DFT results

1. SrFe<sub>2</sub>O<sub>4</sub> in P2<sub>1</sub>, monoclinic, element: Fe: PBEsol+U+V mean U by linear response 6.24 eV, mean V to the ligands by linear response 1.47 eV, d share of the valence-band top by PBEsol+U+V 15 %
2. Fe<sub>5</sub>O<sub>6</sub> in P2<sub>1</sub>/c, monoclinic, element: Fe: PBEsol+U+V mean U by linear response 6.56 eV, mean V to the ligands by linear response 0.77 eV, d share of the valence-band top by PBEsol+U+V 27 %